{"compound": "Cu2ZnSnS4", "space_group": "P-42c", "method": "GGA-PBEsol", "relative energy vs. the I4̄ polymorph [meV per atom]": 1.32}